DFT results

monoclinic CsSbSe<sub>2</sub> [P2<sub>1</sub>/c] was studied in r2SCAN with independent particles and HSE06's gap, where absorption reaches 1 per μm (remark: by direct transitions alone, 0.28 eV above the indirect gap), where its photon energy at which absorption reaches 1 per μm equals 2.20 eV. hexagonal perovskite RbMgH<sub>3</sub> was studied in an independent-particle absorption spectrum (r2SCAN, shifted to HSE06's gap), where its calculated height of the onset of absorption above the band gap equals 1.26 eV, its birefringence at 589 nm equals 0.003 and its refractive index at 589 nm equals 1.83. Within r2SCAN, trigonal gallium chromium telluride (Ga<sub>2</sub>CrTe<sub>4</sub>) [P-3m1] is found to have a formation energy of -0.4 eV per atom. hexagonal intermetallic SmCuAl [P-62m] was studied in PBEsol, where its volume equals 19 Å³ per atom. the triclinic intermetallic V<sub>13</sub>Re<sub>2</sub>(012) surface [P-1] was studied in r2SCAN, where its surface energy equals 2.9 J/m². Within linear response in r2SCAN, orthorhombic holmium gallium silicide (Ho<sub>2</sub>Ga<sub>3</sub>Si) [Pmm2] is found to have an electron-phonon coupling λ of 0.62. The (011) face of orthorhombic iron cobalt boride (FeCo<sub>2</sub>B) [Pnma] was studied in r2SCAN, where its surface energy equals 2.7 J/m². tetragonal magnesium cadmium zinc selenide (MgCd<sub>2</sub>ZnSe<sub>4</sub>) [I-4] was studied in derived from AMSET without the carriers' screening of phonons (r2SCAN's bands fitted to HSE06's, with spin-orbit coupling), and from the phonons' Boltzmann equation (r2SCAN+rVV10), where its peak figure of merit with electrons at 900 K for the lattice scaled from 300 K equals 0.245. Within r2SCAN+rVV10, from the optical spectrum, tetragonal vanadium telluride (V<sub>3</sub>Te<sub>2</sub>) [I4/mmm] is found to have a plasma energy of the free electrons of 2.15 eV. Within r2SCAN, rhombohedral AgAsO<sub>3</sub> [R-3] is found to have a net magnetic moment of 0.0 μB per atom. rhombohedral PbNi(BO<sub>3</sub>)<sub>2</sub> [R-3] was studied in r2SCAN+U, where its bulk modulus equals 156 GPa. tetragonal intermetallic Fe<sub>5</sub>Pt<sub>4</sub> [I4/mmm] was studied in r2SCAN, where its largest atomic moment equals 3.21 μB, its magnetisation equals 1.59 T, its size of the spin polarisation at Fermi level equals 55 % and its lead of parallel spins over the best other order equals 94 meV per magnetic atom.